First-principles data

Bi₂Al₂As₃Br₃, freestanding sheet by rVV10 -> calculated smallest direct gap 0.884 eV
ordered TiW₀.₅Mo₀.₅Si₂ (No. 6) by RPBE -> density of electronic states g(E) within roughly 0.2 eV on either side of the Fermi level 0.549 states/eV per atom
Sr₃AsSb (No. 221), at 2 GPa by PBEsol+D3(BJ) -> conduction-band effective mass 0.04 m0
simple cubic tin by DFT-PBE -> C44 3.96 GPa, Voigt-Reuss-Hill Poisson ratio ν_VRH 0.372 [measured: Sn (tetragonal, I41/amd): Poisson's ratio 0.33 (298 K)]